Calculated properties

AgTeF$_6$ (space group Fm$\bar{3}$m), (111) plane strained biaxially by +0.8%
functional: HSE
density of states within about 0.2 eV of the Fermi level: 0.209 states/eV per atom
energy relative to the unstrained cell: 0.137 meV/atom
mean in-plane stress, positive in tension: 0.119 GPa

Sr$_4$ZnIn (space group P4/mmm), +1.2% axial strain in the [001] direction
functional: r²SCAN
density of states within about 0.2 eV of the Fermi level: 0.779 states/eV per atom
energy relative to the unstrained cell: 0.526 meV/atom
uniaxial stress, positive in tension: 0.300 GPa

SnPtS$_2$Te$_2$ (space group P3m1), (0001) plane strained biaxially by -1%
functional: HSE06+D3(BJ)
density of states within about 0.2 eV of the Fermi level: 0.182 states/eV per atom

MgCu$_3$B (space group P6$_3$/mmc)
functional: optB86b-vdW
density of states within about 0.2 eV of the Fermi level: 0.212 states/eV per atom

K$_6$Zn$_3$O (space group C2/m)
functional: HSE
density of states within about 0.2 eV of the Fermi level: 0.365 states/eV per atom

La$_2$Cu$_2$Zn (space group Immm)
functional: BLYP
density of states within about 0.2 eV of the Fermi level: 0.849 states/eV per atom

gamma''-NbNi3 (space group I4/mmm)
functional: r2SCAN+rVV10
density of states within about 0.2 eV of the Fermi level: 0.393 states/eV per atom
mean Fermi velocity: 4.241 10⁵ m/s

PtSi$_4$C$_4$Sn (space group P3m1), (11$\bar{2}$0) plane strained biaxially by +1%
functional: r²SCAN
density of states within about 0.2 eV of the Fermi level: 0.134 states/eV per atom
energy relative to the unstrained cell: 3.110 meV/atom
mean in-plane stress, positive in tension: 4.020 GPa

La$_2$Ag$_2$SiZn (space group P3m1)
functional: GGA-PBEsol
density of states within about 0.2 eV of the Fermi level: 0.890 states/eV per atom
shear modulus (Hill average): 11.64 GPa
Young's modulus (Hill average): 33.12 GPa
elastic constant C11: 131.6 GPa
elastic constant C12: 63.57 GPa
elastic constant C13: 56.53 GPa

PdIn$_2$ (space group I4/mcm), (100) plane strained biaxially by +0.8%
functional: optB88-vdW
density of states within about 0.2 eV of the Fermi level: 0.382 states/eV per atom

LuGa2Ge2 (space group I4/mmm), on the lattice of LaGa2Ge2
functional: GGA-PBEsol
density of states within about 0.2 eV of the Fermi level: 0.395 states/eV per atom
Drude plasma energy (mean over directions): 7.226 eV
Drude plasma energy (in the basal plane): 8.309 eV
Drude plasma energy (along c): 4.309 eV
resistivity times mean free path, ρλ (mean over directions): 10.38 10⁻¹⁶ Ω m²
resistivity times mean free path, ρλ (in the basal plane): 8.180 10⁻¹⁶ Ω m²

SrIrZn (space group Imma)
functional: optB86b-vdW
density of states within about 0.2 eV of the Fermi level: 0.694 states/eV per atom